Within r²SCAN+rVV10, LaRhSe [P63/mmc] is found to have a crystal density of 8.34 g/cm^3, a crystal binding energy relative to isolated atoms of 5.69 eV atom⁻¹ and an electronic DOS g(E_F) of 0.182 per eV per atom.